1. chalcopyrite CuGaTe2 (I-42d), +0.75% uniaxial strain along [001]: DFT (PBEsol) volume per atom 27 Å³/atom
2. LuHOSe (P21/m): DFT (PBEsol) volume per atom 15 Å³/atom
3. Cs2NaInI4 (P2/m), +3% equibiaxial strain in (001): r2SCAN meta-GGA volume per atom 49 Å³/atom
4. CdHg3Te4 (R3m), at 0.5 GPa: GAM volume per atom 39 Å³/atom
5. RbKLiAs (P21/m): DD-PBE0 calculated Eg 1.6 eV
6. ordered Sc0.5Ga0.5N (Pmm2): PET-OMat-S (machine-learned potential) volume per atom 11 Å³/atom
7. YPt3P (P4mm): PET-MAD-S 1.6 (machine-learned potential) volume per atom 17 Å³/atom
8. NbMoCuAl5 (Pmm2): r2SCAN meta-GGA electronic DOS in a window of about ±0.2 eV centered on the Fermi energy 0.302 states/eV per atom
9. Au5Ag (P4/mmm): r2SCAN+rVV10 volume per atom 17 Å³/atom
10. Cu3PS4 (copper(I) tetrathiophosphate) (P-43m): HSE06 hybrid DFT (remark: without LO-TO splitting) highest phonon wavenumber at q = 0 (without LO–TO splitting) 486 1/cm [expt.: Cu3PS4 (Pmn21): highest zone-centre phonon = 539 cm⁻¹ (298 K, A' mode, IR and Raman)]
11. AlHfPtPd (F-43m): DFT (PBEsol) volume per atom 16 Å³/atom
12. In4AlSb3P2 (Cm), +1% equibiaxial strain in (001): HSE06 hybrid DFT calculated Eg 0.7 eV